DFT results

When V_O in a-In-Zn-O (In:Zn = 5:1) (E$_F$ = E$_C$, 21 sampled sites capable of trapping electrons) is calculated with HISS (remark: a learned potential made the glass; not checked against measurements), the share of sites most stable in charge state +2 is 52 % and the share of sites most stable in charge state 0 is 48 %.
We ran r2SCAN on interstitial H in C in Fd-3m (charge -1, D3d symmetry, local vibrational mode: the highest of 2) (remark: rough, as the stretch pulls hard on its neighbours) and found that its ν$_{harm}$ is 2423 cm-1 and its harmonic vibrational frequency of the deuterated defect (H → D) is 1749 cm-1.
When an isolated pair of neutral Be and Cr atoms (lowest electronic state found, positive if the Cr end is positive) is calculated with scalar-relativistic r2SCAN, the dipole moment with the atoms 2.2 Å apart is 1.62 D.
When an unsupported w-AlN(0001) film (P6_3mc, 6 cation layers) (2×2 cell, with 1 × (N³⁻ added on the positive face and N³⁻ taken off on the negative face) per 33 Å² cell) is calculated with r2SCAN+rVV10 (remark: not checked against measurements), the ratio of mid-film to bulk polar displacement along the bulk polar direction is 99 %, the absolute in-plane polar displacement of the cations with respect to the anions at mid-film is 0.000 Å and the out-of-plane cation displacement relative to the anions at the slab centre (towards the positive face) is 0.584 Å.
We ran ωB97M-V//ωB97X-D3(BJ) on the gas-phase dissociation Si(NC4H8)⁻ → Si + NC4H8⁻ (ligand: pyrrolidino) (remark: not checked against measurements; a ground state's spin is unsure) and found that its dissociation energy at 0 K is 3.47 eV.
We ran transition-state theory on optB88-vdW//r2SCAN+rVV10 (no better than guessing on published processes) on the initial uptake of PCl3 with no inhibitor on Cl-Si(100) (2×1, singly terminated dimer atoms) relative to a-SiO$_2$ at a surface OH coverage of 4.1 nm⁻² (10 Pa precursor partial pressure) (remark: r2SCAN+rVV10 missed its lab check on sticking probabilities; first steps on ideal surfaces, not a film's selectivity; one patch of a glass that a learned potential made; the limits are for a further step that takes 1 s or no time; the slab has a lower form; this approach missed its lab check on selectivity) and found that its lower bound of the common logarithm of the Cl-terminated Si to SiO$_2$ uptake-rate ratio at T = 400 °C is -16.4, its lower bound of the common logarithm of the Cl-terminated Si to SiO$_2$ uptake-rate ratio at T = 500 °C is -16.0, its lower bound of the common logarithm of the Cl-terminated Si to SiO$_2$ uptake-rate ratio at T = 600 °C is -15.8, its upper bound on log₁₀[r$_{uptake}$(Cl-terminated Si)/r$_{uptake}$(SiO$_2$)] at T = 400 °C is -8.9, its upper bound on log₁₀[r$_{uptake}$(Cl-terminated Si)/r$_{uptake}$(SiO$_2$)] at T = 500 °C is -7.7 and its upper bound on log₁₀[r$_{uptake}$(Cl-terminated Si)/r$_{uptake}$(SiO$_2$)] at T = 600 °C is -6.8.
We ran transition-state theory on r2SCAN+rVV10 on MoCl5 adsorbed on a full inhibitor layer of HCOOH (bound by HCOOH → CHO2* + ½ H2; 7.4 per nm²), less one molecule per cell, on clean W(110) surface (cell footprint 1.48 nm²) (remark: not checked against measurements; with estimated vibrations) and found that its Arrhenius parameter E$_a$ of molecular desorption at 400 °C is 2.22 eV, its log10 of the desorption prefactor of the molecularly adsorbed species in s⁻¹ at 400 °C is 18.7, its common logarithm of k$_{des}$ in s⁻¹ for the molecularly adsorbed species leaving intact at 250 °C is -2.8, its common logarithm of k$_{des}$ in s⁻¹ for the molecularly adsorbed species leaving intact at 400 °C is 2.0 and its common logarithm of k$_{des}$ in s⁻¹ for the molecularly adsorbed species leaving intact at 550 °C is 5.0.
We ran HSE06 on r2SCAN+rVV10 geometries on polar orthorhombic (Pca21) HfO2 with Zr on 25% of the cation sites (stress-free, one quasi-random Hf24Zr8O64 cell, uniform polarization reversal through the tetragonal structure) and found that its calculated band gap (at the transition state) is 6.17 eV.
When the 16 non-hydroxyl O atoms (those within 4 Å of the defect) at an O vacancy holding two H (charge +2; as one H on metal and a hydroxyl; the missing O was bonded to 1 In, 1 Ga and 1 Zn; nearest metals Ga at 1.6 Å, Zn at 2.0 Å, Zn at 3.0 Å, In at 3.0 Å and In at 3.6 Å) in low-density amorphous structure of InGaZnO$_4$ at 5.24 grams per cubic centimetre is calculated with r2SCAN (remark: not checked against measurements; a learned potential made the glass; without the cell's charged background, about 0.2 eV higher per unit of positive charge), the average O 1s XPS binding-energy shift (initial-state approximation, referenced to the same atoms without the defect) is 0.18 eV.
When the recoil ejection of SiCl from the surface of bare buckled-dimer Si(100)-p(2×2) + Cl (6.8 nm⁻²) (T = 0 K, supercell area 1.18 nm², one trajectory following a 9.526 eV outward normal recoil of the whole SiCl species, with its Si atom 1.94 Å deeper than the topmost atom and 3 Si–Si bonds to the surface) is calculated with r2SCAN molecular dynamics, the force on SiCl at 9.72 fs (positive back toward the surface) is 3.42 eV/Å, the force on SiCl at 20.2 fs (positive back toward the surface) is 4.70 eV/Å, the force on SiCl at 33.85 fs (positive back toward the surface) is 3.85 eV/Å, the force on SiCl at 50.62 fs (positive back toward the surface) is 1.79 eV/Å, the force on SiCl at 69.29 fs (positive back toward the surface) is 1.45 eV/Å and the force on SiCl at 91.63 fs (positive back toward the surface) is 1.03 eV/Å.
We ran HISS on Sr$_{\mathrm{Hf}}$ in monoclinic HfO$_2$ (net magnetization 0 μB (q = 0), 1 μB (q = -1), metastable geometry for q = -1) (remark: one charge is never the lowest (negative U); one vibration describes it poorly; such values missed their lab check) and found that its effective vibrational energy ħΩ of the charge 0 state along the 0/-1 configuration coordinate is 80 meV, its Huang–Rhys S of the final charge state -1 after a vertical transition at the geometry of charge state 0 is 100 and its effective vibrational energy ħΩ of the charge -1 state along the 0/-1 configuration coordinate is 41 meV.
We ran HSE06 on r2SCAN geometries on a Zn atom (bonded to 5 O at 1.94 to 2.45 Å) in amorphous GaZnO_x (Ga/Zn = 1/2) (defect-free, melt-quenched sample 1) (remark: such values missed their lab check; a learned potential made the glass) and found that its ⁶⁷Zn quadrupole coupling C_Q (eQV_zz/h) is -14.3 MHz.
We ran rev-vdW-DF2 on r2SCAN+rVV10 geometries on one CO molecule in a-SiBCN (8 at.% H, Si$_{28}$B$_{24}$N$_{54}$C$_8$H$_{10}$ supercell) (remark: not checked against measurements; the glass is a bond-switching model; for the intact gas, which may also react with the glass; in some cells counted from a lower form of the glass) and found that its solution energy E$_{sol}$ at the lowest-energy site (gas-phase reference, negative = bound, median over 5 simulation cells) is -0.40 eV.
We ran PBEsol ΔSCF on r2SCAN+rVV10 geometries on a surface Al atom (bonded to 3 O, and to Cl of the adsorbate; 0.5 Å above the adsorbate-free surface's top heavy atom) beside the adsorbed product of the step SiMe3Cl → SiMe3* + Cl* on pristine (0001) facet of α-phase Al$_2$O$_3$ (coverage 0.73 × 10¹⁴ cm⁻²) (remark: its lab check passed, but had no case like this; its calibration, in a metal, may not carry over; the product may have lower forms) and found that its Al 2p3/2 core-level binding energy (CLBE, from the surface's pre-adsorption vacuum level, aligned to one measured peak) is 77.80 eV.
We ran r2SCAN+rVV10//rev-vdW-DF2 on *CH$_3$CCHCCH$_2$ → *CH$_2$CCHCCH$_2$ + *H on theta-CuAl$_2$(001) (Al-terminated) (remark: not checked against measurements) and found that its energy change of the surface reaction, each species adsorbed on its own is 0.68 eV.
When SrTiO$_3$ in its perovskite form ((111) film at +3% biaxial strain, space group Cc, pseudocubic axes a ≤ b ≤ c) is calculated with PBEsol (remark: not checked against measurements; the cell is polar, so this may be a frozen ferroelectric's response; omits the quantum motion that keeps real SrTiO3 non-polar), the ionic contribution to the polarization based on formal charges is 28.2 μC cm⁻².